AlGa3N2AsSb in Pmm2
functional: WC
remark: doubtful: it includes the strain energy of another functional's geometry
excess enthalpy over a mechanical mixture of Pmm2 Al$_{4}$N$_{2}$AsSb and Pmm2 Ga$_{4}$N$_{2}$AsSb: 20.79 meV per atom